Simulation summary

| formula | theory | remark | result |
|---|---|---|---|
| cyclo[CH(O)CH2CH2CHCHCH2CH2CH]* → cyclo[CCH2CH2CH(O)CHCH2CH2CH]* + H* on Rh(111) | harmonic transition-state theory on r2SCAN+rVV10//rev-vdW-DF2 | the same calculation in rev-vdW-DF2 missed its lab check on barriers; the slab's lower magnetic state isn't used | log10 of the forward rate constant in s⁻¹ (200 °C) 11.7; log10 of the forward rate constant in s⁻¹ (300 °C) 11.9; log10 of the forward rate constant in s⁻¹ (400 °C) 12.1; log10 of the backward rate constant in s⁻¹ (300 °C, per site at unit coverages) 6.1 |
| reaction of adsorbed Al(CH3)3 with adsorbed TiBr4 to give adsorbed Al(CH3)3Br and adsorbed TiBr3 on Al-terminated γ-TiAl(110) | harmonic transition-state theory on RPBE//rev-vdW-DF2 | may include the slab's own magnetism; the path may rise further; a much lower path may exist; only an estimate, as no saddle converged | log10 of the forward rate constant in s⁻¹ (200 °C, per site at unit coverages) -16.3; log10 of the forward rate constant in s⁻¹ (300 °C, per site at unit coverages) -11.3; log10 of the forward rate constant in s⁻¹ (400 °C, per site at unit coverages) -7.8; log10 of the backward rate constant in s⁻¹ (300 °C, per site at unit coverages) -11.7 |
| *Si3H8 → *SiH3SiH2 + *SiH3 on the Si-terminated (111) facet of NiSi2 | harmonic transition-state theory on RPBE//rev-vdW-DF2 | the reactant is unbound in this method, so this means little | log10 of the forward rate constant in s⁻¹ (200 °C) 1.2; log10 of the forward rate constant in s⁻¹ (300 °C) 3.1; log10 of the forward rate constant in s⁻¹ (400 °C) 4.4 |
| AlH2F(a) → AlH2(a) + F(a) on the Mo(110) facet | harmonic transition-state theory on r2SCAN+rVV10//rev-vdW-DF2 | the same calculation in rev-vdW-DF2 missed its lab check on barriers | log10 of the forward rate constant in s⁻¹ (200 °C) 1.3; log10 of the forward rate constant in s⁻¹ (300 °C) 3.3; log10 of the forward rate constant in s⁻¹ (400 °C) 4.7; log10 of the backward rate constant in s⁻¹ (300 °C, per site at unit coverages) 9.7; log10 of the reaction probability per collision from the gas (300 °C) 0.0 |